Calculated properties

| Crystal | Case | Method | Remark | Result |
|---|---|---|---|---|
| amorphous form of InGaZnO4 | O atom (neighbours In at 2.08 Å (which has 5 O), In at 2.17 Å (5 O), In at 2.19 Å (5 O), Zn at 2.25 Å (5 O); 2.54 Å from the defect) at an O vacancy (charge +1; the missing O was bonded to 3 In and 1 Ga; nearest metals In at 2.1 Å, In at 2.3 Å, Ga at 2.3 Å, In at 2.5 Å and Ga at 3.4 Å) | r2SCAN | a learned potential made the glass; it may ionize in a larger cell; this form is never the stable one in HSE06 | integrated s spin density within the atom's PAW sphere 0.007 electrons; p component of the local spin magnetization in the PAW sphere 0.021 electrons |
| amorphous form of Ga2O3 | O atom (neighbours Ga at 1.86 Å (which has 5 O), Ga at 1.86 Å (5 O), Ga at 1.90 Å (5 O); H at 2.23 Å; 2.23 Å from the defect) at interstitial H (charge 0; as unbonded H; nearest metals Ga at 2.4 Å, Ga at 2.7 Å, Ga at 2.8 Å, Ga at 2.9 Å and Ga at 3.0 Å) | LAK on r2SCAN geometries | a learned potential made the glass; this form is never the stable one in HSE06 | integrated s spin density within the atom's PAW sphere 0.006 electrons; p component of the local spin magnetization in the PAW sphere 0.060 electrons |
| amorphous In-Ga oxide (In:Ga = 1:1) | O atom (neighbours Ga at 1.94 Å (which has 3 O), Ga at 2.08 Å (5 O), In at 2.24 Å (6 O), In at 2.26 Å (6 O); 2.79 Å from the defect) at an O vacancy holding two H (charge +1; as H2; the missing O was bonded to 1 In and 2 Ga; nearest metals Ga at 1.8 Å, In at 2.1 Å, Ga at 3.0 Å, Ga at 3.0 Å and Ga at 3.2 Å) | r2SCAN | a learned potential made the glass; it may ionize in a larger cell; this form is never the stable one in HSE06 | integrated s spin density within the atom's PAW sphere 0.005 electrons; p component of the local spin magnetization in the PAW sphere 0.032 electrons |
| non-crystalline In–Ga–Zn oxide with [In]:[Ga]:[Zn] = 2:3:1 | Ga atom (neighbours O at 1.80, 1.87, 1.87 and 1.89 Å; nearest metal Ga at 3.11 Å; 4.17 Å from the defect) at an O vacancy (charge +1; the missing O was bonded to 2 In, 1 Ga and 1 Zn; nearest metals In at 1.9 Å, Zn at 2.2 Å, In at 2.4 Å, Ga at 2.6 Å and Ga at 3.7 Å) | LAK on r2SCAN geometries | a learned potential made the glass; it may ionize in a larger cell; this form is never the stable one in HSE06 | integrated s spin density within the atom's PAW sphere 0.004 electrons; p component of the local spin magnetization in the PAW sphere 0.003 electrons; d-orbital spin population in the atom's PAW sphere 0.001 electrons |
| In-Zn-O in the amorphous phase (In:Zn at. ratio 1:5) | O atom (neighbours Zn at 1.91 Å (which has 4 O), Zn at 1.92 Å (4 O), Zn at 1.92 Å (4 O); 2.51 Å from the defect) with the most spin in its sphere at interstitial H (charge 0; as H on metal; nearest metals Zn at 1.7 Å, Zn at 1.8 Å, Zn at 2.1 Å, Zn at 3.0 Å and Zn at 3.1 Å) | LAK on r2SCAN geometries | a learned potential made the glass; the structure isn't a minimum in HSE06; this form is never the stable one in HSE06 | integrated s spin density within the atom's PAW sphere 0.003 electrons; p component of the local spin magnetization in the PAW sphere 0.140 electrons |
| amorphous In-Zn oxide (In:Zn = 5:1) | In atom (neighbours O at 2.09, 2.10, 2.20 and 2.25 Å; nearest metal In at 3.17 Å; 2.09 Å from the defect) with the most spin in its sphere at an O vacancy (charge +1; the missing O was bonded to 3 In; nearest metals In at 2.1 Å, In at 2.5 Å, In at 2.6 Å, In at 3.1 Å and In at 3.3 Å) | LAK on r2SCAN geometries | a learned potential made the glass; it may ionize in a larger cell; this form is never the stable one in HSE06 | integrated s spin density within the atom's PAW sphere 0.124 electrons; p component of the local spin magnetization in the PAW sphere 0.061 electrons; d-orbital spin population in the atom's PAW sphere -0.002 electrons |
| amorphous Ga-Zn oxide (Ga:Zn = 1:5) | Zn atom (neighbours O at 1.95, 2.00, 2.01 and 2.02 Å; nearest metal Ga at 2.84 Å; 4.79 Å from the defect) at an O vacancy (charge +1; the missing O was bonded to 1 Ga and 2 Zn; nearest metals Ga at 1.7 Å, Zn at 1.9 Å, Zn at 2.3 Å, Zn at 3.3 Å and Zn at 3.6 Å) | LAK on r2SCAN geometries | a learned potential made the glass; the structure isn't a minimum in HSE06; this form is never the stable one in HSE06 | integrated s spin density within the atom's PAW sphere 0.002 electrons; p component of the local spin magnetization in the PAW sphere 0.002 electrons; d-orbital spin population in the atom's PAW sphere 0.002 electrons |
| non-crystalline In–Ga–Zn oxide with [In]:[Ga]:[Zn] = 1:1:2 | In atom (neighbours O at 2.11, 2.12, 2.13, 2.15 and 2.19 Å; nearest metal Zn at 2.89 Å; 3.03 Å from the defect) at an O vacancy holding two H (charge +1; as two H on metals; the missing O was bonded to 1 Ga and 2 Zn; nearest metals Ga at 1.9 Å, Zn at 2.0 Å, Zn at 2.2 Å, Zn at 3.2 Å and Ga at 3.3 Å) | LAK on r2SCAN geometries | a learned potential made the glass; the structure isn't a minimum in HSE06; this form is never the stable one in HSE06 | integrated s spin density within the atom's PAW sphere -0.002 electrons; p component of the local spin magnetization in the PAW sphere -0.003 electrons; d-orbital spin population in the atom's PAW sphere 0.000 electrons |
| amorphous In-Ga oxide (In:Ga = 1:5) | O atom (neighbours Ga at 1.86 Å (which has 4 O), Ga at 1.87 Å (3 O), Ga at 1.99 Å (4 O); 3.68 Å from the defect) at an O vacancy holding one H (charge 0; as H on metal; the missing O was bonded to 1 In and 2 Ga; nearest metals In at 1.9 Å, Ga at 2.0 Å, Ga at 2.3 Å, Ga at 3.2 Å and Ga at 3.6 Å) | HSE06 on r2SCAN geometries | a learned potential made the glass; this form is never the stable one in HSE06 | integrated s spin density within the atom's PAW sphere 0.009 electrons; p component of the local spin magnetization in the PAW sphere 0.079 electrons |
| non-crystalline In–Ga–Zn oxide with [In]:[Ga]:[Zn] = 2:1:2 | O atom (neighbours Zn at 1.99 Å (which has 4 O), Zn at 1.99 Å (4 O), In at 2.16 Å (5 O), In at 2.26 Å (6 O); 2.7 Å from the defect) at interstitial H (charge 0; as H on metal; nearest metals Zn at 1.7 Å, In at 2.0 Å, Zn at 3.1 Å, In at 3.2 Å and Ga at 3.3 Å) | r2SCAN | a learned potential made the glass; the structure isn't a minimum in HSE06; this form is never the stable one in HSE06 | integrated s spin density within the atom's PAW sphere 0.003 electrons; p component of the local spin magnetization in the PAW sphere 0.073 electrons |
| In-Zn-O in the amorphous phase (In:Zn at. ratio 2:1) | In atom (neighbours O at 2.10, 2.14, 2.20, 2.23 and 2.25 Å; nearest metal In at 3.07 Å; 3.64 Å from the defect) at interstitial H (charge 0; as H on metal; nearest metals Zn at 1.7 Å, Zn at 2.4 Å, In at 2.8 Å, In at 3.1 Å and Zn at 3.2 Å) | LAK on r2SCAN geometries | a learned potential made the glass; the structure isn't a minimum in HSE06; this form is never the stable one in HSE06 | integrated s spin density within the atom's PAW sphere -0.001 electrons; p component of the local spin magnetization in the PAW sphere -0.001 electrons; d-orbital spin population in the atom's PAW sphere 0.000 electrons |
| Ga-Zn-O in the amorphous phase (Ga:Zn at. ratio 2:1) | O atom (neighbours Ga at 1.86 Å (which has 5 O), Zn at 1.90 Å (4 O), Zn at 1.92 Å (3 O); 5.41 Å from the defect) at an O vacancy holding one H (charge 0; as H on metal; the missing O was bonded to 2 Ga and 1 Zn; nearest metals Zn at 1.8 Å, Ga at 1.8 Å, Ga at 2.4 Å, Ga at 3.0 Å and Ga at 3.3 Å) | HSE06 on r2SCAN geometries | a learned potential made the glass; this form is never the stable one in HSE06 | integrated s spin density within the atom's PAW sphere 0.007 electrons; p component of the local spin magnetization in the PAW sphere 0.042 electrons |